{"formula": "amorphous Si3N4 with F and NH surface densities of 4.3 and 4.3 nm⁻², respectively", "case": "etch step (*N)2SiF2 + FNO(g) → (*N)SiF3 + *N(NO) (FNO breaking the Si-N back bond; once the site has reacted with 1 HF), at the Si atom initially bonded to two F (1.58, 1.58 Å) and two N (1.72, 1.74 Å), 1.72 Å bond cleaved, 1.16 nm² surface cell", "xc": "r2SCAN+rVV10", "remark": "not checked against measurements; its edge-sharing tetrahedra may be unusually reactive; one patch of a glass that a learned potential made; one site of one small amorphous model; the surface is metastable, as it has a lower form", "E_rxn (product minus isolated reactants) [eV]": -1.20}
{"formula": "clean Si(001)-2×1, strained by −1.5% in its plane", "case": "neutral C atom on Si's site, 2.29 nm² supercell", "xc": "HSE06-D3(BJ)//r2SCAN+rVV10", "remark": "r2SCAN+rVV10 missed its lab check", "segregation energy from the ninth atomic layer to the top atomic layer (negative if favourable) [eV]": -0.62, "segregation energy from the ninth atomic layer to the second atomic layer (negative if favourable) [eV]": -0.10, "segregation energy from the ninth atomic layer to the third atomic layer (between the dimer rows) (negative if favourable) [eV]": 0.39, "segregation energy from the ninth atomic layer to the third atomic layer (under a dimer row) (negative if favourable) [eV]": -0.60, "segregation energy from the ninth atomic layer to the fourth atomic layer (between the dimer rows) (negative if favourable) [eV]": 0.32, "segregation energy from the ninth atomic layer to the fourth atomic layer (under a dimer row) (negative if favourable) [eV]": -0.66}
{"formula": "wurtzite GaN", "sg": "P63mc", "case": "As on Ga's site, charge 0, atom: As with 3 N at 1.93 Å, part of the defect", "xc": "DFT (r2SCAN)", "ground-state Bader charge of As [e]": 1.30}
{"formula": "intermediate in the aqueous cleavage of the B-O bond of [B(OH)F2-OSiH3]⁻ (a cluster model of borosilicate glass) by acid hydrolysis with H3O⁺", "case": "3 further explicit waters, etchant at 1 mol/L, dissociative path; at this point: with the bond broken and nothing in its place", "xc": "ωB97M-V/SMD//B3LYP-D4", "Wiberg bond index of the B–O bond to the leaving group": 0.08, "IAO charge on the central B atom [e]": 1.10, "q_IAO(leaving O) [e]": -0.87}
{"formula": "InGaZnO4 (R3m) containing 3.1×10²¹ cm⁻³ of Hf_In defects (25% of In sites)", "case": "periodically doped crystal, Ga and Zn segregated by layer, neutral dopants, cell held at the pristine r2SCAN size and shape, no spin-orbit interaction", "xc": "LAK on r2SCAN geometries", "remark": "not checked against measurements", "zone-folding-corrected Fermi velocity ratio vF(doped)/vF(undoped band)": 0.93, "fraction of spectral weight remaining in the unfolded band at the Fermi surface (FS) [%]": 91, "Hf-derived fraction of the band at the Fermi level EF [%]": 4.0, "fraction of the band on the replaced host atom prior to doping, at the Fermi surface [%]": 5.9}
{"formula": "gaseous Mg(tBu)2", "xc": "PBE0-D3(BJ)", "Mg-C internuclear separation (center-ligand) [angstrom]": 2.130, "intrinsic atomic orbital charge on the central Mg [e]": 1.33, "net atomic charge of the central magnesium atom by Bader partitioning [e]": 1.50}
{"formula": "non-crystalline InGaZnO4", "case": "In atom (neighbours O at 2.11, 2.13, 2.19, 2.24 and 2.32 Å; nearest metal Zn at 3.11 Å; 4.28 Å from the defect) at an O vacancy (charge +1; the missing O was bonded to 1 In, 1 Ga and 1 Zn; nearest metals Ga at 1.7 Å, Zn at 2.1 Å, In at 2.4 Å, Zn at 3.0 Å and Ga at 3.5 Å)", "xc": "HSE06 on r2SCAN geometries", "remark": "a learned potential made the glass; this form is never the stable one in HSE06", "s-like net spin within the atom's PAW radius [electrons]": 0.002, "spin-up minus spin-down p occupancy of the atom's PAW sphere [electrons]": 0.000, "d component of the site-projected spin magnetisation (PAW sphere) [electrons]": 0.000}
{"formula": "SiO2(0001) (α-quartz) with a surface hydroxyl density of 9.7 nm⁻² in the form of geminal silanols", "case": "etch step (*O)2Si(OH)2 + HF(g) + HF(g) → (*O)SiF(OH)2 + *OH + HF(g) (HF breaking the Si-O back bond, with a second HF as the proton's relay), 1.44 nm² surface cell", "xc": "r2SCAN+rVV10", "remark": "not checked against measurements; a better way to the gas may need less", "reaction energy of the product desorption step [eV]": 0.53}
{"formula": "isolated B atom on suspended pristine monolayer h-BN", "xc": "r2SCAN+rVV10", "remark": "r2SCAN+rVV10 missed the one such barrier measured; bonds of the sheet break open; the atom probably desorbs more easily than it passes; changing places with one of the sheet's atoms may be far easier", "barrier height for translocation through the sheet starting from where it lands [eV]": 1.89}
{"formula": "gas-phase reaction Al(N(CH3)2)Cl2 → Al(N(CH3)2)Cl + Cl", "xc": "r2SCAN+rVV10//PBE0-D3(BJ)", "remark": "not checked against measurements", "molar reaction enthalpy at 298 K [kJ mol⁻¹]": 486.9}
{"formula": "(Al + Ta)-doped rutile TiO2 (8-f.u. cell, Ti sites substituted with 1 Al and 1 Ta)", "case": "coherent epitaxial (101) film on MoO2, most stable of the arrangements tested, P1 structure, in the ideal rutile frame", "xc": "r2SCAN+rVV10", "remark": "not checked against measurements; for one orientation of the dopants; from finite fields, so perhaps 2-3% low", "optical relative permittivity parallel to a": 5.13, "clamped-ion permittivity along the b axis": 5.29, "ε∞ along c": 6.42}
{"formula": "the gas-phase dissociative ionization e⁻ + SnH(NH2)3 → SnH(NH2)2⁺ + NH2 + 2 e⁻", "xc": "B2GP-PLYP-D3(BJ)//ωB97X-D3(BJ)", "remark": "not checked against measurements", "0 K thermochemical limit for the reaction [eV]": 9.72}
{"formula": "the gas-phase dissociative ionization e⁻ + SiF3(NiPr2) → SiF3 + NiPr2⁺ (rearranged) + 2 e⁻", "xc": "B2GP-PLYP-D3(BJ)//ωB97X-D3(BJ)", "remark": "not checked against measurements", "0 K thermochemical limit for the reaction [eV]": 9.55}
{"formula": "gas-phase reaction Nb(O)Me3 → Nb(O)Me2 + Me", "xc": "PBE0-D3(BJ)", "remark": "a structure keeps a stray imaginary mode", "Nb-C bond length to the leaving ligand in the reactant [angstrom]": 2.152, "cumulative Wiberg-Mayer bond order of the leaving ligand to the remaining fragment": 0.88, "relaxed force constant of the bond that breaks [N/m]": 210, "q_Bader(leaving ligand) in the reactant [e]": -0.46, "electronic bond dissociation energy without fragment relaxation [kJ mol⁻¹]": 348}
{"formula": "SiH3-SiH3 + HCl reaction in water (Si–Si cleavage, cluster model of Si)", "case": "direct reaction with 1 M pre-associated etchant without forming an adduct, 3 extra explicit solvent waters", "xc": "ωB97M-V/SMD//B3LYP-D4", "remark": "this method missed its lab check; a structure keeps a stray imaginary mode", "ΔEel(separated reactants → product complex) [kJ mol⁻¹]": -73.4}
{"formula": "gas-phase reaction Ru(allyl)2(CO)2 + NH3 → Ru(allyl)(NH2)(CO)2 + propene", "xc": "transition-state theory on ωB97M-V//PBE0-D3(BJ)", "remark": "not checked against measurements; the saddle lies below the separated products; the barrier from the reactants' complex may be much higher", "log10 of the pseudo-first-order rate coefficient (s⁻¹) at 200 °C under 100 Pa of the co-reactant": -6.8, "log10 of the pseudo-first-order rate coefficient (s⁻¹) at 300 °C under 100 Pa of the co-reactant": -5.2, "log10 of the pseudo-first-order rate coefficient (s⁻¹) at 400 °C under 100 Pa of the co-reactant": -4.1}